At the r²SCAN ΔSCF level, a tellurium–cadmium divacancy (V_Te–V_Cd) in zincblende cadmium telluride (F-43m) (charge +2, atom: Cd with 3 Te at 2.74 to 2.78 Å, 3.5 Å from the defect) (remark: such values missed their lab check, which had only other elements) shows a Cd 3d core-level binding energy shift from the defect-free crystal of 0.94 eV, an initial-state term of ΔE_B(Cd 3d) (defective minus perfect crystal) of 0.86 eV and a core-hole screening component of the cadmium 3d XPS chemical shift vs. the defect-free crystal of 0.08 eV.

According to HSE, Se replacing a dangling-bond N atom whose back-bonds go to two Al and one Ga, near an interface of SiO2 on polar Al0.25Ga0.75N (1.0 Å into the Al0.25Ga0.75N from interface 2, the N face, (000-1), of Al0.25Ga0.75N against SiO2) (remark: one site in one model; a metastable level; this method missed its lab check) has an energy of the +1/0 transition level relative to the valence-band edge of Al0.25Ga0.75N of 0.41 eV.

According to r²SCAN+rVV10//rev-vdW-DF2, the reaction C2* → 2 C* on Ir(100) (remark: the same calculation in rev-vdW-DF2 missed its lab check) has a forward activation barrier from the adsorbed reactant of 1.13 eV.

At the ωB97X-D3(BJ) level, gaseous PdCl2(cod)⁺ (doublet, cation of: dichloro(1,5-cyclooctadiene)palladium) shows a centre-to-ligand Pd–Cl distance of 2.292 Å, a minimum Pd–C distance between central atom and ligand of 2.190 Å, a largest Pd–C separation between centre and ligand of 2.208 Å, a θ_Cl-Pd-Cl of 67 deg and a Cl-Pd-cod angle of 146 degrees.

At the r²SCAN+rVV10 with HSE06 band edges level, interstitial titanium (Ti_i) in ordered Mg0.75Cd0.25Te (P-43m) (an ordered alloy) (remark: a lower state may be missing) shows a ZPL position for electron capture by a center of charge +2 of 1.48 eV, a relaxation energy for electron capture in charge state +2 of 0.23 eV, a mean phonon energy ħω for electron capture at q = +2 of 25 meV, a S (Huang–Rhys, lower bound) for e⁻ capture at q = +2 of 9.2, a classical ΔE_b for nonradiative electron capture at charge +2 of 1.71 eV and an emission linewidth at 300 K for electron capture by the +2 charge state of 0.27 eV.

According to r²SCAN, non-polar orthorhombic (Pbcn) Hf0.5Zr0.5O2 with Y on 6.25% of the cation sites and Ta on 6.25% of the cation sites (clamped to the polar phase's (001) plane at 0% biaxial strain, in its own lowest orientation, one quasi-random Hf14Zr14Y2Ta2O64 cell) (remark: not checked against measurements) has a computed band gap E_g (counting any defect levels) of 4.57 eV.

According to HISS, a Si dangling bond (backed by three C) with N in place of the Si near the interface of SiO2 on the polar faces of 4H-SiC (model 2) (0.8 Å into the 4H-SiC from interface 1, the Si face, (0001), of 4H-SiC against SiO2) (remark: one site in one model; shallow levels aren't counted) has a stable charge state at the VBM of 4H-SiC of 1 e and a lowest-formation-energy charge state at the 4H-SiC conduction band minimum of -1 e.

At the r²SCAN+rVV10 level, the band of the Ti-N stretch of N bonded to Mo and five Ti (one mode per cell) at the reacting site after the step MoO2Cl2 → MoO2Cl* + Cl* on pristine TiN(100) (1.2 nm² cell) (remark: the product may have lower forms) shows an average bond length for the stretching mode of 2.194 Å, a k_∥ (Cartesian, interatomic, along the bond) of 2.5 eV/Å² and a relative weight of the specified vibration in the band of 51 %.

According to optB86b-vdW on r²SCAN geometries, sodium replacing aluminum (Na_Al) in Ta2AlC (P63/mmc) (remark: not checked against measurements) has a dissolution energy of Na with elemental bulk Na and Al as reference states of 2.75 eV.

According to r²SCAN, the 11 O atoms (those within 4 Å of the defect) at interstitial H (charge -1; as H on metal; nearest metals Zn at 1.7 Å, Zn at 1.7 Å, In at 3.2 Å, In at 3.2 Å and Zn at 3.5 Å) in amorphous In-Ga-Zn-O (In:Ga:Zn = 2:1:2) (remark: not checked against measurements; a learned potential made the glass; usually not the lowest form at this charge; without the cell's charged background, about 0.2 eV higher per unit of positive charge) has an average initial-state O 1s BE shift vs. the same atoms in the defect-free cell of 0.02 eV.

At the GGA-PBEsol level, interstitial diffusion of Al along the (11-21) twin boundary of WC-type TaN (remark: not checked against measurements; some host atoms leave their sites in the lowest form) shows a segregation energy of the defect from the TaN lattice interior (negative = trapped at the boundary) of -5.91 eV.

At the ωB97X-D3(BJ) level, the gas-phase protolysis Cu(P(CH3)3)Cp + HCl → Cu(P(CH3)3)Cl + CpH shows a Δ_rS(298 K, 1 bar) of 17.0 J/(mol K) and a zero-point energy difference (products minus reactants) of 11.7 kJ mol⁻¹.

At the transition-state theory on RPBE//r²SCAN+rVV10 level, the ligand transfer F* + Al(CH3)3 → CH3* + AlF(CH3)2, which hands CH3 to a top Zr atom (originally bonded to 6 F) on (-111)-oriented β-ZrF4 surface (1.80 nm² cell) (remark: r2SCAN+rVV10 missed its lab check on barriers; a higher saddle may lie on the way; a lower path may exist; this method's largest rise lies between other states) shows a log10 of the rate of passing over the activation barrier in s⁻¹ per available site, gas reactant at 1 Torr, 150 °C of -5.4, a log10 of the rate of passing over the activation barrier in s⁻¹ per available site, gas reactant at 1 Torr, 250 °C of -4.4 and a log10 of the rate of passing over the activation barrier in s⁻¹ per available site, gas reactant at 1 Torr, 350 °C of -3.7.

At the r²SCAN level, an O atom (bonded to 1 In and 3 Zn; 3.90 Å from the defect) at an O vacancy (charge +2; the missing O was bonded to 2 In and 1 Zn; nearest metals In at 2.4 Å, Zn at 2.6 Å, In at 2.8 Å, In at 3.0 Å and In at 3.1 Å) in a-In-Zn-O (cation ratio In:Zn = 2:1) (remark: not checked against measurements; a learned potential made the glass; without the cell's charged background, about 0.2 eV higher per unit of positive charge; with the core hole its sign may differ) shows an O 1s XPS binding energy shift (initial-state approximation) referenced to the mean of all O sites in the defect-free film of 0.11 eV and an O 1s binding energy shift without final-state effects, relative to the same atom in the absence of the defect of -0.09 eV.

At the RPBE level, a single W adatom on two layers of pseudomorphic Cu on Ru(0001) (remark: not checked against measurements; the adatom is metastable, as it's lower once it enters or rearranges the surface; it's partly embedded in the top layer; functionals disagree on its spin; the added element's arrangement is assumed) shows a lowest hopping diffusion barrier of 0.130 eV and an exchange-mechanism migration barrier of the adatom at the surface of 0.238 eV.

At the GGA-PBEsol level, Hf0.75Zr0.25O2 in the tetragonal P42/nmc structure with Gd replacing 6.25% of the cations, charge-balanced by vacancies on 1.56% of the O sites (stress-free, one quasi-random Hf23Zr7Gd2O63 cell) (remark: not checked against measurements) shows an ε_∞ (mean) of 5.23.